Simulation summary

GW (G₀W₀@PBE) predicts that GaAlSb2 in P3m1 has a computed smallest valence-to-conduction band gap at the same k-point of 0.740 eV. PBEsol predicts that Sn2Ge3Si3 in Cm (-1% [100] uniaxial strain) (remark: doubtful: the gap is so narrow that the bands may be crossed or inverted) has a computed smallest valence-to-conduction band gap at the same k-point of 0.130 eV. HSE06@PBE predicts that Al2AsSb in F-43m ((001) biaxial strain, ε∥ = -1.5%, ε⊥ = 0) has a computed smallest valence-to-conduction band gap at the same k-point of 1.222 eV. HSEsol predicts that GaAl4As4Sb in R3m has a computed smallest valence-to-conduction band gap at the same k-point of 0.883 eV.